With GGA-PBEsol, we obtain for Hg(IO3)2 (P3, trigonal) a high-frequency dielectric constant of 5.12, a frequency of the softest optical mode at the Brillouin-zone center of 34 cm-1, a maximum zone-center phonon frequency with LO-TO splitting of 757 cm-1 and an average polar-mode frequency ⟨ω⟩ of 97 cm-1.

With r²SCAN, we obtain for HgSb2O6 (P-31m, trigonal) an electron band mass of 0.22 m_0.

Calculations on RbB2F7 (C2, monoclinic) with r2SCAN+rVV10 yield an average volume per atom of 15.1 Å³ per atom.

With GGA-PBEsol, we obtain for cubic NbC a minimum eigenvalue of the electron-phonon resistivity tensor ρe-ph at 300 K of 17.60 uOhm cm, a ratio of the resistivity along the least conductive direction to that along the most conductive of 1.00 and a square-wire resistivity ρ (w = 8 nm, T = 300 K) of 22.7 uOhm cm.

Calculations on KTh2P3 (P-3m1, trigonal) with r²SCAN yield a formation energy of -1.37 eV atom⁻¹.

With Boltzmann equation in PET-MAD, on a structure that the potential relaxed and DFT didn't, we obtain for NaScO2 (R-3m, rhombohedral) (temperature: 300, grain: 20) an average κL at 300 K (MLIP, BTE) of 11.61 W/mK, a lattice thermal conductivity along the most conductive direction at 300 K from the Boltzmann transport equation with a machine-learned potential of 14.60 W/mK, a lattice contribution to the thermal conductivity at 300 K, minimized over direction (Boltzmann equation, ML interatomic potential) of 5.63 W/mK, a ratio of maximum to minimum directional lattice thermal conductivity at 300 K from the Boltzmann transport equation with a machine learning interatomic potential of 2.59, a direction-averaged LTC in the isotopically pure limit at 300 K (MLP-based phonon BTE) of 11.62 W/mK and a MLIP-BTE average phonon linewidth normalized by frequency at 300 K of 1.8 %.

With r²SCAN, we obtain for CaCr2B6 (Immm, orthorhombic) a formation energy of -0.44 eV atom⁻¹.

Calculations on BiB3S6 (R3, rhombohedral) with HSE yield a theoretical direct band gap of 3.08 eV and a theoretical electronic band gap Eg with SOC included of 2.59 eV.

With GGA-PBEsol, we obtain for CsFeP (P4/nmm, tetragonal) a theoretical Eg of 0.00 eV.

Calculations on beta-tin-type InSb (I-4m2, tetragonal) with r²SCAN yield a D_calc of 7.12 g/cc, an energy relative to competing phases of 212 meV/atom, a cohesion energy of 2.51 eV atom⁻¹ and a DOS at the Fermi level of 0.38 per eV per atom. Experiment gives InSb (zincblende, F-43m) a density of 5774 kg/m³ (300 K) and a cohesive energy of 2.8 eV per atom.

Calculations on KBeVO4 (I-4, tetragonal) with r²SCAN yield a formation energy of -2.67 eV atom⁻¹.

Calculations on CaZn2P2 (P-3m1, trigonal) with r²SCAN yield a largest principal effective mass of holes of 0.66 m_0, an energy separation between the highest and second-highest valence bands at the VBM k-point of 0.00 eV, a minimum interband spacing to the next-higher band over near-edge electron states of 1.55 eV, a closest approach in energy of the top valence band to the next lower band around the VBM of 0.00 eV, an abs(Ec↑ − Ec↓) of 0.00 eV and a depth of the highest opposite-spin valence state below the valence band maximum of 0.00 eV.

With GGA-PBEsol, we obtain for Ti2SiC (P63/mmc, hexagonal) (wavelength: 532, thickness: 10) a C* (CIE L*C*h) of 1, a planar-surface αs of 47 %, a visible light transmission (VLT) at 10 nm film thickness of 24 %, a width of the energy window where the principal components of Re ε differ in sign of 0.00 eV and a ΔR between polarizations at 532 nm of 10 points.

With phonons alone in r2SCAN, at 300 K, we obtain for HfWTc2 (Fm-3m, cubic) an electron mean free path at 300 K of 31.2 nm.

With GGA-PBEsol, we obtain for ThSnSe (I4/mmm, tetragonal) a square-wire resistivity ρ (w = 8 nm, T = 300 K) of 27.1 uOhm cm.

With r2SCAN, of the electrons alone, at long wavelengths, we obtain for Ba2LuPaO6 (Fm-3m, cubic) a RI of 2.030 and a double refraction of 0.000.